Calculated properties

Q: What does r2SCAN meta-GGA give for Pd2Bi (space group Cmc21)?
A: The volume per atom is 19 A^3/atom.